Calculated properties

Formula & Symmetry & Theory & Remark & RhAsS–RhAsSe mixing energy (Pmn21 endmembers as reference) [meV atom⁻¹] \\
\hline
Rh$_{4}$As$_{4}$Se$_{3}$S & Cm & PBEsol0 & doubtful: it includes the strain energy of another functional's geometry & 7.756 \\